Calculated properties

Compound, Space group, Method, Computed minimum vertical gap between the valence and conduction bands [eV]
RbMnOCl2, I4/mcm, r²SCAN+U, 1.25